Simulation summary

reaction Al(acac)(CH3)2* → Al(acac)(CH3)* + CH3* on Al/Cu-terminated η2-CuAl(001) (axes b < c < a), acac: acetylacetonate
functional: optB88-vdW//rev-vdW-DF2
remark: the same calculation in rev-vdW-DF2 missed its lab check
activation barrier from the adsorbed reactant: 0.36 eV
energy of the transition state relative to the gas-phase reactant: -2.06 eV

C2* decomposition to 2 C* over rhodium (100)
functional: rev-vdW-DF2
remark: this method missed its lab check
activation barrier from the adsorbed reactant: 0.79 eV

surface step SiClN(C(CH$_3$)(NCH(CH$_3$)$_2$))(CH(CH$_3$)$_2$)* → SiCl* + iPr-amd* on Ni/Si-terminated NiSi (010) (cell setting b < a < c), iPr-amd: N,N'-diisopropylacetamidinate
functional: optB88-vdW//rev-vdW-DF2
remark: the same calculation in rev-vdW-DF2 missed its lab check; the surface itself rearranges
activation barrier from the adsorbed reactant: 0.41 eV

the reaction MoI4* → MoI3* + I* on Mo(110) precovered with 14.3 Al per nm², 1.12 nm² cell
functional: rev-vdW-DF2
remark: this method missed its lab check on clean surfaces' barriers
activation barrier from the adsorbed reactant: 0.29 eV
energy of the transition state relative to the gas-phase reactant: -4.23 eV